With LAK on r2SCAN geometries, we obtain for a Zn atom (bonded to 4 O; 3.59 Å from the defect) at interstitial H (charge -1; as H on metal; nearest metals Ga at 1.6 Å, Zn at 1.7 Å, In at 2.9 Å, Zn at 3.0 Å and Zn at 3.5 Å) in amorphous InGaZnO4 (remark: such values missed their lab check; a learned potential made the glass; usually not the lowest form at this charge; includes a lasting rearrangement of the glass) a zinc-67 quadrupolar coupling C_Q of 28.0 MHz.
Calculations on a Zn atom (bonded to 4 O at 1.89 to 2.04 Å) in amorphous oxide of In and Zn in the atomic ratio 1:3 (no defects, quench #2) with r2SCAN with semicore states (remark: such values missed their lab check; a learned potential made the glass) yield a zinc-67 quadrupolar coupling C_Q of -23.2 MHz.
Calculations on a Zn atom (bonded to 4 O at 1.94 to 2.07 Å) in amorphous In-Ga-Zn oxide (In:Ga:Zn = 2:2:1) (defect-free, quenched sample 4) with HSE06 on r2SCAN geometries (remark: such values missed their lab check; a learned potential made the glass) yield a zinc-67 quadrupolar coupling C_Q of 15.0 MHz.
Calculations on a Zn atom (bonded to 5 O; to 4 O without the defect; 3.94 Å from the defect) at interstitial H (charge -1; as a hydroxyl; nearest metals Zn at 2.4 Å, Zn at 2.5 Å, In at 2.5 Å, Zn at 2.5 Å and In at 2.9 Å) in a-In–Ga–Zn–O with cation ratio In:Ga:Zn = 5:1:6 with LAK on r2SCAN geometries (remark: such values missed their lab check; a learned potential made the glass; metals trap two of the electrons, and in HSE06 such forms are almost never as stable as charge +1; includes a lasting rearrangement of the glass) yield a zinc-67 quadrupolar coupling C_Q of 8.9 MHz.
Calculations on a Zn atom (bonded to 5 O at 1.94 to 2.14 Å) in a-In–Ga–Zn–O with cation ratio In:Ga:Zn = 1:3:6 (no defects, quench #1) with r2SCAN with semicore states (remark: such values missed their lab check; a learned potential made the glass) yield a zinc-67 quadrupolar coupling C_Q of 8.1 MHz.
Calculations on a Zn atom (neighbours O at 1.89, 1.93, 2.05 and 2.19 Å; nearest metal In at 3.12 Å; 2.07 Å from the defect) at an O vacancy (charge +2; the missing O was bonded to 2 In, 1 Ga and 1 Zn; nearest metals Zn at 2.1 Å, In at 2.4 Å, Ga at 2.5 Å, In at 2.7 Å and Zn at 3.3 Å) in amorphous In-Ga-Zn oxide (In:Ga:Zn = 3:1:1) with LAK on r2SCAN geometries (remark: such values missed their lab check; a learned potential made the glass; includes a lasting rearrangement of the glass; the sign means little, as η is near 1) yield a zinc-67 quadrupolar coupling C_Q of 41.4 MHz and a ηQ of 0.84.
Calculations on a Zn atom (bonded to 5 O; 3.64 Å from the defect) at an O vacancy holding one H (charge -1; as H on metal; the missing O was bonded to 2 In and 2 Zn; nearest metals Zn at 1.9 Å, Zn at 2.0 Å, In at 2.2 Å, In at 2.4 Å and Zn at 3.3 Å) in amorphous oxide of In and Zn in the atomic ratio 1:2 with LAK on r2SCAN geometries (remark: such values missed their lab check; a learned potential made the glass; it may ionize in a larger cell; metals trap two of the electrons, and in HSE06 such forms are almost never as stable as charge +1) yield a zinc-67 quadrupolar coupling C_Q of -23.8 MHz.
Calculations on a Zn atom (bonded to 4 O; 3.72 Å from the defect) at an O vacancy holding two H (charge 0; as two H on metals; the missing O was bonded to 2 In and 2 Zn; nearest metals In at 2.2 Å, In at 2.2 Å, Zn at 2.6 Å, Zn at 3.1 Å and In at 3.7 Å) in a-In–Ga–Zn–O with cation ratio In:Ga:Zn = 2:1:2 with r²SCAN (remark: such values missed their lab check; a learned potential made the glass) yield a zinc-67 quadrupolar coupling C_Q of 34.1 MHz and a ηQ of 0.71.
With LAK on r2SCAN geometries, we obtain for a Zn atom (bonded to 4 O; 3.35 Å from the defect) at interstitial H (charge -1; as H on metal; nearest metals Ga at 1.6 Å, In at 2.2 Å, Zn at 3.2 Å, Zn at 3.3 Å and Zn at 3.3 Å) in a-In–Ga–Zn–O with cation ratio In:Ga:Zn = 3:1:2 (remark: such values missed their lab check; a learned potential made the glass; usually not the lowest form at this charge) a zinc-67 quadrupolar coupling C_Q of 23.2 MHz.
Calculations on a Zn atom (bonded to 4 O; 3.51 Å from the defect) at interstitial H (charge -1; as H on metal; nearest metals Ga at 1.5 Å, Zn at 2.5 Å, In at 2.5 Å, Ga at 3.0 Å and Zn at 3.4 Å) in amorphous In-Ga-Zn oxide (In:Ga:Zn = 1:3:2) with LAK on r2SCAN geometries (remark: such values missed their lab check; a learned potential made the glass; usually not the lowest form at this charge) yield a zinc-67 quadrupolar coupling C_Q of 24.4 MHz.
Calculations on a Zn atom (bonded to 4 O at 1.91 to 2.02 Å) (the 3rd highest in coupling of 3 such) in amorphous Ga-Zn oxide (Ga:Zn = 1:5) (defect-free, quenched sample 1) with LAK on r2SCAN geometries (remark: such values missed their lab check; a learned potential made the glass) yield a zinc-67 quadrupolar coupling C_Q of -20.0 MHz.
With HSE06 on r2SCAN geometries, we obtain for a Zn atom (bonded to 4 O; 3.69 Å from the defect) at an O vacancy holding one H (charge -1; as H on metal; the missing O was bonded to 1 In, 1 Ga and 2 Zn; nearest metals In at 1.8 Å, Zn at 2.0 Å, Zn at 2.3 Å, Ga at 2.7 Å and Ga at 3.5 Å) in a-In–Ga–Zn–O with cation ratio In:Ga:Zn = 2:1:1 (remark: such values missed their lab check; a learned potential made the glass; it may ionize in a larger cell; metals trap two of the electrons, and in HSE06 such forms are almost never as stable as charge +1) a zinc-67 quadrupolar coupling C_Q of 17.9 MHz.